Calculated properties

A top La atom (originally bonded to 9 F) carrying 3 acnac (the surface has 3 F fewer; acnac = 4-iminopent-2-en-2-olate) on (0001)-oriented LaF3 surface (lateral cell area of 1.33 nm²) was studied in r²SCAN+rVV10 (remark: a state may be metastable; crowded by its periodic images), where its Bader net atomic charge (NAC) of La equals 2.37 e, its net Bader charge of all ligands equals -2.16 e, its displacement of the La atom away from the surface equals 0.16 Å, its length of the shortest bond between La and a surface atom equals 2.40 Å and its number of bonds still linking the La atom to the surface equals 6.